First-principles data

Q: What does DFT (PBEsol) give for the (001) surface plane of alpha-PbO2-type germanium dioxide (d_slab = 9.7 Å)?
A: The conduction band minimum below the vacuum level is 5.4 eV.